Within PBE+rVV10L, Nb5Si3 in P63/mcm is found to have a DOS within ~0.4 eV of EF of 0.685 states/eV per atom.
Within DFT (PBEsol), orthorhombic MoWSi₄ in Cmme, No. 67 (ε_biax = +1% in the (010) plane) is found to have a DOS within ~0.4 eV of EF of 0.119 states/eV per atom, an energy relative to the unstrained structure of 4.091 meV/atom and an average in-plane stress (σxx + σyy)/2 (tensile > 0) of 4.916 GPa.
Within r2SCAN meta-GGA, orthorhombic Bi₃Ag₅Sb₄ in Pmm2, No. 25 is found to have a DOS within ~0.4 eV of EF of 0.380 states/eV per atom.
Within DFT-LDA, monoclinic NiCo₂RuSi₈ in Cm, No. 8 is found to have a DOS within ~0.4 eV of EF of 0.359 states/eV per atom.
monoclinic GaAl₂Au₃Te₆ in Cm, No. 8 was studied in MS2, where its DOS within ~0.4 eV of EF equals 0.252 states/eV per atom.
tetragonal NiLiO₂ in P4/mmm, No. 123 was studied in DFT (PBE), where its DOS within ~0.4 eV of EF equals 0.701 states/eV per atom, its spin polarisation near the Fermi level equals -15.83 %, its highest spin magnetic moment among all atomic sites equals 0.244 μB and its ΔE relative to the R3̄m configuration equals 145.6 meV/atom.
tetragonal Pt₅CoFe₆ in P4/mmm, No. 123 (keeping the Fe₆CoNi₅ lattice) was studied in DFT-LDA (remark: doubtful), where its DOS within ~0.4 eV of EF equals 1.303 states/eV per atom, its spin polarisation near the Fermi level equals 5.36 % and its highest spin magnetic moment among all atomic sites equals 1.557 μB.
monoclinic Al₃Ga₃N₄P₂ in Cm, No. 8 (ε_biax = -3.6% in the (001) plane) was studied in DFT (PBEsol), where its DOS within ~0.4 eV of EF equals 0.054 states/eV per atom, its energy relative to the unstrained structure equals 26.60 meV/atom and its average in-plane stress (σxx + σyy)/2 (tensile > 0) equals -8.848 GPa.
monoclinic Ge₁₁C in Cm, No. 8 was studied in GFN1-xTB (tight binding), where its DOS within ~0.4 eV of EF equals 0.112 states/eV per atom.
WMo3Te8 in Pm was studied in DFT-LDA, where its DOS within ~0.4 eV of EF equals 0.359 states/eV per atom.
Within DFT (PBEsol), monoclinic Sn₂Ni₂CuAg₃ in Pm, No. 6 (ε_biax = -2% in the (001) plane) is found to have a DOS within ~0.4 eV of EF of 0.399 states/eV per atom, an energy relative to the unstrained structure of 6.086 meV/atom and an average in-plane stress (σxx + σyy)/2 (tensile > 0) of -3.212 GPa.
cubic TaO₂ in Pa3̄, No. 205 (keeping the RuO₂ lattice) was studied in SCAN, where its DOS within ~0.4 eV of EF equals 0.557 states/eV per atom.
orthorhombic Ni₃CoSi₈ in Pmmm, No. 47 (ε_biax = +1% in the (001) plane) was studied in DFT (PBE), where its DOS within ~0.4 eV of EF equals 0.220 states/eV per atom, its energy relative to the unstrained structure equals 2.205 meV/atom and its average in-plane stress (σxx + σyy)/2 (tensile > 0) equals 2.681 GPa.
hexagonal Ti₃C₂Si in P6₃/mmc, No. 194 was studied in DFT (PBE), where its DOS within ~0.4 eV of EF equals 0.313 states/eV per atom.
monoclinic VHf₂C₃ in P2/m, No. 10 was studied in LDA (VWN), where its DOS within ~0.4 eV of EF equals 0.351 states/eV per atom.
Within r2SCAN meta-GGA, trigonal InCuAg₂ in P3m1, No. 156 (under 6 GPa) is found to have a DOS within ~0.4 eV of EF of 0.279 states/eV per atom.
C36 Co₂Nb in P6₃/mmc, No. 194 (uniaxial strain ∥ [11̄00]: +2.4%) was studied in r2SCAN meta-GGA, where its DOS within ~0.4 eV of EF equals 1.441 states/eV per atom, its energy relative to the unstrained structure equals 6.803 meV/atom and its uniaxial normal stress (compression negative) equals 7.444 GPa.
rhombohedral Co₇Mo₃Nb₃ in R3m, No. 160 was studied in DFT (PBE), where its DOS within ~0.4 eV of EF equals 1.273 states/eV per atom.
Within r2SCAN meta-GGA, Ti7NiSi8 in Pm (-2.4% biaxial strain in the (001) plane) is found to have a DOS within ~0.4 eV of EF of 0.497 states/eV per atom, an energy relative to the unstrained structure of 15.36 meV/atom and an average in-plane stress (σxx + σyy)/2 (tensile > 0) of -7.291 GPa.
tetragonal Nb₂ZnSe₆ in P4₂/mnm, No. 136 was studied in DFT (PBE), where its DOS within ~0.4 eV of EF equals 0.488 states/eV per atom.
Within DFT (PBEsol), hexagonal Cu₃S₂Se in P6̄m2, No. 187 is found to have a DOS within ~0.4 eV of EF of 0.310 states/eV per atom.
trigonal Sb₃B₅N₈ in P3m1, No. 156 was studied in PBE+D3(BJ), where its DOS within ~0.4 eV of EF equals 0.083 states/eV per atom.
Within DFT (PBE), trigonal Al₁₀TiW in P312, No. 149 (uniaxial strain ∥ [0001]: -2%) (remark: doubtful) is found to have a DOS within ~0.4 eV of EF of 0.469 states/eV per atom.
cubic Co₇Ti₄Ge₆ in Im3̄m, No. 229 was studied in DFT-LDA (remark: doubtful), where its DOS within ~0.4 eV of EF equals 0.650 states/eV per atom.
orthorhombic MoW₂S₆O₃ in Cmmm, No. 65 was studied in DFT-LDA, where its DOS within ~0.4 eV of EF equals 0.314 states/eV per atom.
TaVO4 in P-421m (spins ferromagnetic) was studied in DFT (PBE), where its DOS within ~0.4 eV of EF equals 0.324 states/eV per atom, its spin polarisation near the Fermi level equals 96.48 % and its highest spin magnetic moment among all atomic sites equals 1.696 μB.
MnFe2Pd2Ni7 in Pmm2 (+1.6% uniaxial strain along [010]) was studied in DFT (PBE), where its DOS within ~0.4 eV of EF equals 0.835 states/eV per atom, its spin polarisation near the Fermi level equals -44.98 %, its highest spin magnetic moment among all atomic sites equals 3.499 μB, its energy relative to the unstrained structure equals 1.497 meV/atom and its uniaxial normal stress (compression negative) equals 2.534 GPa.
TiPt3S6Se2 in P3m1 (+2.4% biaxial strain in the (0001) plane) was studied in vdW-DF (remark: doubtful), where its DOS within ~0.4 eV of EF equals 0.234 states/eV per atom.
Within DFT (PBE), tetragonal Fe₂Ti₂Ba₂As₄O in I4/mmm, No. 139 (ε_biax = +3.6% in the (001) plane) (remark: doubtful) is found to have a DOS within ~0.4 eV of EF of 0.760 states/eV per atom, an energy relative to the unstrained structure of 28.03 meV/atom and an average in-plane stress (σxx + σyy)/2 (tensile > 0) of 6.124 GPa.
cubic ZnCu₂Zr₃ in Fd3̄m, No. 227 (under 3 GPa) was studied in DFT (PBE), where its DOS within ~0.4 eV of EF equals 0.980 states/eV per atom.
trigonal VWTa₄C₆ in P3m1, No. 156 (ε_biax = -3.6% in the (0001) plane) was studied in r2SCAN meta-GGA, where its DOS within ~0.4 eV of EF equals 0.353 states/eV per atom.
Within PBE+D3(BJ), monoclinic Pt₃NbS₆Se₂ in P2/m, No. 10 (under 2 GPa) (remark: doubtful) is found to have a DOS within ~0.4 eV of EF of 0.367 states/eV per atom.